According to r²SCAN, tetragonal BaTa$_7$O$_9$ (space group P4/mmm) has a single-crystal elastic constant C33 of 399.1 GPa, a single-crystal elastic constant C44 of 120.9 GPa, a Poisson's ratio ν$_H$ in the Hill approximation of 0.240, an aggregate compressional wave velocity V$_P$ of 6.058 km s⁻¹, a speed of sound (shear waves, polycrystal) of 3.543 km s⁻¹ and a Debye temperature derived from elastic moduli of 499.9 K.